First-principles data

1. IrCuAl2 (space group Cmme), (110) surface, 10.8 Å film: r2SCAN average DOS within approximately ±0.2 eV of the Fermi level 0.289 states/eV per atom
2. rutile O$_2$W: PBEsol average DOS within approximately ±0.2 eV of the Fermi level 0.241 states/eV per atom
3. NiSi2 (space group Fm-3m), (111) surface, 9.3 Å film: LDA average DOS within approximately ±0.2 eV of the Fermi level 0.332 states/eV per atom
4. Al$_2$CuNi (110) surface (space group P4/mmm), slab thickness = 6.1 Å: WC average DOS within approximately ±0.2 eV of the Fermi level 0.410 states/eV per atom
5. CSi$_3$ (space group P3m1): RPBE average DOS within approximately ±0.2 eV of the Fermi level 0.207 states/eV per atom, Fermi-surface average of v$_F$ 4.784 10⁵ m/s
6. HgNa (space group Cmcm): PBEsol+D3(BJ) average DOS within approximately ±0.2 eV of the Fermi level 0.387 states/eV per atom
7. Au$_3$Zn (space group Pm-3m): PBE average DOS within approximately ±0.2 eV of the Fermi level 0.315 states/eV per atom, Fermi-surface average of v$_F$ 9.894 10⁵ m/s
8. ordered Sn$_{0.5}$Ge$_{0.5}$ (space group Fmmm): MS2 average DOS within approximately ±0.2 eV of the Fermi level 0.393 states/eV per atom, Fermi-surface average of v$_F$ 9.021 10⁵ m/s
9. B2 CoSi (110) surface, slab thickness = 11.8 Å: PBE average DOS within approximately ±0.2 eV of the Fermi level 0.558 states/eV per atom, degree of spin polarisation around E$_F$ -17.63 %, maximum atom-resolved spin moment 0.666 Bohr magnetons
10. Fe2GeSi (space group P21), (100) surface, 9.1 Å film: PBE average DOS within approximately ±0.2 eV of the Fermi level 0.914 states/eV per atom, degree of spin polarisation around E$_F$ -41.92 %, maximum atom-resolved spin moment 2.020 Bohr magnetons
11. CoNiB (space group Ima2), (010) surface, 9.8 Å film: PBEsol average DOS within approximately ±0.2 eV of the Fermi level 0.954 states/eV per atom, degree of spin polarisation around E$_F$ -16.46 %, maximum atom-resolved spin moment 1.229 Bohr magnetons
12. NiAl2 (space group Immm), (001) surface, 8.0 Å film: PW91 average DOS within approximately ±0.2 eV of the Fermi level 0.569 states/eV per atom
13. Mo$_4$Ta (010) surface (space group Fmmm), slab thickness = 4.5 Å: PBE average DOS within approximately ±0.2 eV of the Fermi level 1.094 states/eV per atom
14. Pd$_2$Sb$_2$Y (100) surface (space group P4/nmm), slab thickness = 8.9 Å: r2SCAN+rVV10 average DOS within approximately ±0.2 eV of the Fermi level 0.342 states/eV per atom
15. Fe2ZrSi2 (space group I4/mmm), (100) surface, 5.7 Å film: PBE (remark: doubtful) average DOS within approximately ±0.2 eV of the Fermi level 1.025 states/eV per atom
16. TiNbRu4Al2 (space group R-3m), (11-20) surface, 4.3 Å film: PBEsol average DOS within approximately ±0.2 eV of the Fermi level 0.898 states/eV per atom